First-principles data

fluorinated monoclinic HfO2(-111), with 18.3 F per nm², recoil ejection of HfF from the surface, kick 25° from the outward normal at a random open azimuth to the group HfF as a whole, which has 3 Hf-O and 4 Hf-F bonds to the surface and whose Hf lies 1.78 Å below the highest atom, 1.31 nm² cell at 0 K | r²SCAN+rVV10 on r²SCAN geometries (remark: not checked against measurements) | energy to remove a neutral HfF fragment to infinity without any relaxation: 20.67 eV